Simulation summary

crystal & case & theory & remark & result \\
\hline
F_O in a-InGaZnO$_4$ & at an O site originally bonded to Ga at 1.92 Å, Zn at 1.94 Å, Zn at 1.99 Å, Zn at 2.06 Å, Fermi level at the conduction band minimum, against ½F2 and ½O2 & DD-PBE0 & a learned potential made the glass; not checked against measurements; one site in one model & charged-state formation energy (q = +1) 0.07 eV; charged-state formation energy (q = -1) 0.84 eV \\
CCHC(CC)CHCHCC adsorbed on Ru(0001) & - & RPBE//rev-vdW-DF2 & the same calculation in rev-vdW-DF2 missed its lab check & ΔE$_f$ [CH$_4$(g)/H$_2$(g) reference] 13.08 eV \\
BF on Mo(110) with 23.2 preadsorbed B atoms per nm² & 1.12 nm² cell & rev-vdW-DF2 & this method missed its lab check on clean surfaces & ΔE$_{form}$ with BH$_3$, HF and H$_2$ gases as the energy reference -2.97 eV; change in adsorption energy relative to the clean surface (positive = weaker binding) -0.34 eV \\
cyclic CCH$_2$CH$_2$CHCHCH$_2$CHCH adsorbed on the Rh(211) surface & - & r2SCAN+rVV10//rev-vdW-DF2 & the same calculation in rev-vdW-DF2 missed its lab check; the slab's lower magnetic state isn't used & ΔE$_f$ [CH$_4$(g)/H$_2$(g) reference] 6.58 eV \\